Computed values

We ran PET-OMat-S (machine-learned potential) on Mg2Zn3S4Se (I-4m2) and found that its formation energy is -1.01 eV/atom.